{"compound": "Ru₃V₂", "space_group": "#139", "method": "r2SCAN meta-GGA", "ΔEf [eV per atom]": -0.23}
{"compound": "Zn₄Ca₂Sr", "space_group": "#71", "method": "r2SCAN meta-GGA", "ΔEf [eV per atom]": -0.24}
{"compound": "CaBi₂O₆Te", "space_group": "#146", "method": "r2SCAN meta-GGA", "ΔEf [eV per atom]": -1.60}
{"compound": "Ca₂Ba₂P₂S", "space_group": "#139", "method": "r2SCAN+rVV10", "ΔEf [eV per atom]": -1.46}